{"formula": "ordered Ge0.75Si0.25", "sg": "#143", "xc": "hybrid DFT (HSE06)", "theoretical widest gap near the Fermi level [eV]": 0.872, "theoretical gap between filled and empty levels [eV]": 0.872}
{"formula": "BaNiO2", "sg": "Cmcm", "case": "Ir substituting for Ni, 12.5% Ir", "xc": "DFT (r2SCAN)", "theoretical widest gap near the Fermi level [eV]": 0.308, "theoretical gap between filled and empty levels [eV]": 0.308}
{"formula": "Al6NP4As", "sg": "#6", "xc": "DFT (r2SCAN)", "lattice constant a [Å]": 6.511, "lattice constant b [Å]": 3.771, "lattice constant c [Å]": 9.230}
{"formula": "Pt2Au(1 1 0) surface", "sg": "#139", "case": "t_film = 5.9 Å", "xc": "HSEsol", "work function [eV]": 5.62}
{"formula": "ThPbI6", "sg": "#163", "case": "S_I defect, site fraction 1/24", "xc": "DFT (r2SCAN)", "theoretical widest gap near the Fermi level [eV]": 2.659, "theoretical gap between filled and empty levels [eV]": 0.000}
{"formula": "Fe8Sn", "sg": "I4/mmm", "case": "(001) surface, 7.1 Å film", "xc": "DFT (r2SCAN)", "theoretical band gap [eV]": 0.00}
{"formula": "HfZrS3Se", "sg": "C2/m", "case": "sheet, 5 layers", "xc": "rVV10", "cleavage energy [J/m²]": 0.39}
{"formula": "Mg8Pd2Sn3(1 0 0) surface", "sg": "#65", "case": "t_film = 4.3 Å", "xc": "DFT (r2SCAN)", "mean distance to the nearest neighbour [Å]": 2.761, "distance between the film's outermost nuclei [Å]": 3.143, "shortest distance between two atoms [Å]": 2.686}